{"formula": "HfPd2Cu (110) surface", "sg": "P4/mmm", "case": "7.1 Å thick layer", "xc": "HSE", "electronic density of states near the Fermi level (within about 0.2 eV) [states/eV per atom]": 0.295}
{"formula": "Nb2Ru6B (111) surface", "sg": "Fm-3m", "case": "13.6 Å thick layer", "xc": "HSE12", "electronic density of states near the Fermi level (within about 0.2 eV) [states/eV per atom]": 0.314}